DFT results

| compound | symmetry | system | theory | E_form [eV/atom] |
|---|---|---|---|---|
| Ti2Pt | I4/mmm | - | PBEsol | -0.72 |
| V2CAs2 | R-3m | two-dimensional structure, 1 ML | r2SCAN+D3(BJ) | -0.39 |
| Y6Ni3PtAg6 | P-6 | - | SevenNet-0 (machine-learned potential) | -0.50 |
| Ag2GeTe3 | Cmc21 | - | PBEsol | -0.01 |